3C-SiC (space group F-43m), K on C's site, charge +3, no free-carrier scattering | HSE06 (partly with r²SCAN force constants) + T-matrix and Boltzmann transport (remark: the same calculation in r2SCAN missed its lab check on dopants that give free carriers; the defect's scattering is probably a little low; may not be converged in the phonon mesh; from a small supercell, whose images affect the defect strongly) | defect concentration for a 10% reduction in lattice thermal conductivity at 300 K: 3.4e+18 cm^-3 | defect concentration for a 50% reduction in lattice thermal conductivity at 300 K: 5.1e+19 cm^-3
Nb on Al's site in a stack of amorphous Al2O3 between Mo(110) electrodes with 6.2 more O per nm², 2.1 Å from the electrode's outer plane at interface 1, at a site bonded to 5 O, 8.9×10¹³ per cm² | r²SCAN (remark: one site in one model) | number of electrons the electrode gains from the defect, from Bader analysis: 0.26 | Nb–O bond length, the shortest bond of the Nb atom: 2.02 Å | Bader partial charge of Nb: 2.04 e